{"formula": "Si: silicon with 3 Si and 1 H added, in charge state +1, structure de2d00", "xc": "PBEsol", "energy referenced to the starting point [eV]": 1.59}